{"formula": "double perovskite Ca3O6W", "case": "niobium at the tungsten position", "xc": "r²SCAN with HSE06 band edges", "remark": "further charges may be stable", "emission width at 300 K (electron capture at charge 0) [eV]": 0.62}
{"formula": "ZnBe2Se3", "sg": "Cc", "case": "self-trapped hole", "xc": "r²SCAN", "remark": "no self-trapped carrier was found", "trapping energy [eV]": 0.00}
{"formula": "hafnium zirconium oxide (Hf3ZrO8)", "sg": "P1, #1", "case": "zirconium vacancy", "xc": "HSE06", "transition level above valence band (+1/0) [eV]": 1.19, "transition level below conduction band (+1/0) [eV]": 4.59, "transition level above valence band (0/-1) [eV]": 1.60, "transition level below conduction band (0/-1) [eV]": 4.18, "transition level above valence band (-1/-2) [eV]": 1.70, "transition level below conduction band (-1/-2) [eV]": 4.08}
{"formula": "Lu3ScO6", "sg": "R-3", "case": "Cr on Sc's site, site 3a at 0 0 0", "xc": "r²SCAN with HSE06 band edges", "remark": "Its formation energy is below zero at every Fermi level, so either the crystal takes up this defect in bulk, or a competing phase that would limit it isn't listed", "unpaired electrons (charge +3)": 0.00, "unpaired electrons (charge +2)": 1, "unpaired electrons (charge +1)": 2, "unpaired electrons (charge 0)": 3, "unpaired electrons (charge -1)": 4}
{"formula": "Bi2(SeO3)2(SeO4)", "sg": "C2/c", "case": "N on O's site, site 8f at 0.21 0.4 0.02, in equilibrium with the phases into which the crystal would decompose", "xc": "r²SCAN with HSE06 band edges", "formation energy with Fermi level at valence band top (charge +3) [eV]": -0.18, "formation energy with Fermi level at valence band top (charge +2) [eV]": 1.32, "formation energy with Fermi level at valence band top (charge 0) [eV]": 5.02, "formation energy with Fermi level at valence band top (charge -1) [eV]": 6.49}
{"formula": "Po4RbSb2", "sg": "P-1, #2", "xc": "r²SCAN+rVV10", "energy above hull [meV/atom]": 18, "cohesive energy [eV/atom]": 2.59, "density [g/cm³]": 7.27, "formation energy with spin-orbit coupling [eV/atom]": -0.235}
{"formula": "Cu2Zn0.5Fe0.5SiS4", "sg": "Pmn21", "case": "random alloy", "xc": "r²SCAN", "volume [Å³ per atom]": 17.9}
{"formula": "barium calcium telluride (BaCaTe4)", "sg": "P4/nbm, #125", "case": "barium vacancy, under the most favorable growth conditions for the defect", "xc": "r²SCAN+rVV10 with HSE06 band edges", "remark": "further charges may be stable", "formation energy with Fermi level at valence band top (charge -2) [eV]": 0.71}
{"formula": "Fe2VSi", "sg": "Fm-3m", "case": "(100) surface, ending in half a plane of VSi over 2 Fe", "xc": "r²SCAN", "tensile surface stress averaged over directions [N/m]": 4.1}
{"formula": "lanthanum bismuth telluride (La6Bi5Te)", "sg": "C2/m, #12", "case": "(10-1)-oriented surface, La6Bi5Te-terminated, with La6Bi5Te beneath", "xc": "r²SCAN+rVV10", "surface energy [J/m²]": 0.64}
{"formula": "hafnium zirconium gallium antimonide (Hf3Zr3GaSb2)", "sg": "P-62m, #189", "case": "(11-20)-oriented surface, terminated by 2 Hf, with GaSb2 beneath", "xc": "r²SCAN", "work function [eV]": 3.31}
{"formula": "magnesium mercury sulfide (MgHgS2)", "sg": "P3m1, #156", "case": "mercury interstitial, under the most favorable growth conditions for the defect", "xc": "r²SCAN with HSE06 band edges", "remark": "further charges may be stable", "formation energy with Fermi level in mid gap [eV]": 1.05}
{"formula": "AsIrMgO6 (0001) surface", "sg": "P-31c, #163", "case": "terminated by a half-occupied layer of Mg, with 3 O beneath", "xc": "r²SCAN", "surface energy [J/m²]": 0.77}
{"formula": "Ca3SiO", "sg": "Pnma", "case": "B on Si's site, in the growth that favours it most", "xc": "r²SCAN with HSE06 band edges", "formation energy with Fermi level in mid gap [eV]": 2.06}
{"formula": "Ag2CdS3SeSi (110) surface", "sg": "Cm, #8", "case": "terminated by a half-occupied layer of Se, with Ag beneath, from the bulk band edges", "xc": "r²SCAN", "electron affinity [eV]": 4.97}
{"formula": "rhombohedral AlLaO3", "case": "lanthanum interstitial", "xc": "r²SCAN with HSE06 band edges", "zero phonon line (hole capture at charge +2) [eV]": 3.97, "relaxation energy (hole capture at charge +2) [eV]": 0.36, "mean phonon energy (hole capture at charge +2) [meV]": 80, "lower bound on the Huang Rhys factor (hole capture at charge +2)": 4.5, "classical barrier to nonradiative capture (hole capture at charge +2) [eV]": 9.20, "emission peak if radiative (hole capture at charge +2) [eV]": 3.62}